Crystal & Space group & Case & Theory & Remark & Result \\
\hline
Li7Mg5Ni4Ag2 & No. 8 & ε_biax = +1% in the (001) plane, all other strains zero & DFT (r2SCAN) & - & DOS near E_F (about ±0.4 eV) 0.401 states/eV per atom; elastic strain energy 1.135 meV atom⁻¹; ⟨σ_∥⟩ (tension positive) 1.169 GPa \\
Pb3HgZnS5 & No. 160 & - & DFT-PBEsol & - & volume 28.5 Å3/atom \\
Sc3Fe2Co6Ni & No. 166 & - & DFT (r2SCAN) & doubtful & volume 13.4 Å3/atom \\
orthorhombic lutetium nickelate & - & under +4.5% shear between [010] and [100] & PBEsol+DMFT & - & computed band gap 0.00 eV \\
Ti6CuGa2 & No. 189 & - & MACE-MPA-0 (machine-learned potential) & - & lowest optical phonon frequency at Γ (imaginary shown as negative) 99.55 cm-1 \\
RbLiGeF6 & No. 149 & - & DFT-PBEsol & - & CBM effective mass 0.71 m_e \\
SrAuIn & Pnma & +2.25% biaxial strain in the (001) plane & DFT (r2SCAN) & - & computed band gap 0.00 eV \\
magnesium telluride (MgTe) & No. 87 & - & SevenNet-l3i5 (machine-learned potential) & - & B_0 32 GPa \\
Ag2InF5 & No. 63 & under biaxial strain of -1% in the (010) plane & GW (G0W0@HSE06) & - & computed E_g (direct) 4.640 eV \\
ScAuAl & No. 190 & under biaxial strain of -1.6% in the (10-10) plane & SG4 & doubtful: the k-mesh, or the interpolation on it, may be too coarse & elastic strain energy 5.729 meV atom⁻¹ \\
Ba2TlSbO6 & Fm-3m & - & hybrid DFT (HSE06) & - & computed E_g (direct) 1.163 eV \\
Mg2Fe3In & No. 166 & - & MS-PBEl & - & ΔE_f 0.11 eV atom⁻¹ \\
Ga4Al2AsSb5 & C2 & +1% biaxial strain in the (001) plane, other dimensions held & rev-vdW-DF2 & doubtful: the gap is so narrow that the bands may be crossed or inverted & computed band gap 0.14 eV \\
PtCu5 & P2/m & - & optB86b-vdW & - & DOS near E_F (about ±0.2 eV) 0.314 states/eV per atom \\
SnSi6C3Ge4 & No. 44 & - & DFT (LDA) & doubtful: it includes the strain energy of another functional's geometry & ΔE_f 0.33 eV atom⁻¹ \\
Hf8Pt & No. 139 & - & r²SCAN+D3(BJ)-ATM & - & DOS near E_F (about ±0.2 eV) 1.339 states/eV per atom \\
MgInF5 & C2/c & - & MACE-MPA-0 (machine-learned potential) & - & G_H 40.45 GPa; Hill-averaged Young's modulus 104.5 GPa; Hill-averaged Poisson ratio 0.291; isotropic aggregate V_P 5.821 km s⁻¹; transverse wave speed c_T in a polycrystalline solid 3.159 km s⁻¹; elastic Debye temperature θ_D 438.6 K \\
CsMg3CdBi3 & No. 25 & - & EV93 & - & direction-averaged hole mass m_h (harmonic mean) 0.259 m_e \\
C20H8N2S4 & P21 & at 1.5 GPa & r²SCAN+D3(BJ) & - & CBM effective mass 7.44 m_e \\
CrRh4CoAl2 & No. 123 & - & DFT-PBEsol & - & ρ 9.201 g/cc; average distance from each atom to its closest neighbor 2.565 Å; lattice parameter a 4.185 Å; lattice constant c 5.942 Å; average nearest-neighbor distance at the 8-coordinate Co site 2.563 Å \\
ruthenium monosilicide (RuSi) & No. 59 & - & MS-B86bl & - & volume 13.2 Å3/atom \\
scandium disilicide (ScSi2) & No. 63 & in the ScGe2 lattice & hybrid DFT (HSE06) & - & DOS near E_F (about ±0.2 eV) 0.327 states/eV per atom \\
BNH5Br & No. 36 & - & r²SCAN+D3(BJ) & - & optical transition energy (median) 10.03 eV \\
Zr2Ti2CN3 & R3m & -1.2% uniaxial strain along [0001] & CHGNet 0.3.0 (machine-learned potential) & - & volume 11.1 Å3/atom \\
Sr2OSe & No. 129 & - & DFT-PBEsol & - & volume 24.2 Å3/atom \\
HgIn4As4Se & R3m & +2.25% shear strain between [0001] and [1-100] & vdW-DF2 & - & computed band gap 0.00 eV \\
CoAsS & Pmn21 & started as P21 & DFT (r2SCAN) & doubtful: the gap is so narrow that the bands may be crossed or inverted & computed E_g (direct) 1.055 eV \\
In2GeS & No. 8 & - & DFT-PBEsol & - & volume 27.9 Å3/atom \\
MoRuIrO6 & No. 156 & under biaxial strain of -2.4% in the (0001) plane & DFT-PBEsol & - & strain perpendicular to the (0001) plane 3.180 % \\
Bi2In2Sb2Se9 & C2/m & - & r²SCAN+D3(BJ) & - & ΔE_f -0.46 eV atom⁻¹ \\
ScPt2Ga & P4/mmm & - & MACE-MPA-0 (machine-learned potential) & - & elastic stiffness c44 39.10 GPa; Hill-averaged Poisson ratio 0.356; isotropic aggregate V_P 3.941 km s⁻¹; transverse wave speed c_T in a polycrystalline solid 1.864 km s⁻¹; elastic Debye temperature θ_D 245.6 K \\
W3MoSi8 & No. 65 & - & MACE-MPA-0 (machine-learned potential) & - & volume 13.5 Å3/atom \\